Simulation summary

1. Y3O3(OH)Se (R-3m), (0001) slab: band alignment in G0W0 (on r²SCAN's bands) ionisation energy of the most stable surface (G₀W₀) 3.43 eV, electron affinity χ at the G_0W_0 level -0.50 eV